DFT results

At the B3PW91 level, SiSe2 (P-3m1) (at the lattice parameters of SiS2) shows a theoretical E_g^dir of 2.392 eV.

According to GLLB-SC, alpha-Zr2N2S has a theoretical E_g^dir of 2.723 eV.

According to r2SCANh, KRbCsP (F-43m) has a theoretical E_g^dir of 2.104 eV.

When unstrained La2S3 (γ, Th3P4-defect structure, I-43d) is measured, the optical gap is 2.8 eV. At the HSE06 level, La2S3 (R-3) (at the lattice parameters of Lu2S3) shows a theoretical E_g^dir of 3.117 eV.